Calculated properties

When the reaction O-H* + HfCp(NMe2)3 → O-Hf(NMe2)3* + CpH (first ligand exchange) on α-cristobalite SiO2(101) with 4.9 single silanols per nm² (1.63 nm² cell) is calculated with r2SCAN+rVV10, the transition-state Bader charge of the reacting O atom is -1.50 e, the transition-state Bader charge of the reacting H atom is 0.44 e and the transition-state Bader charge of the reacting Hf atom is 2.45 e.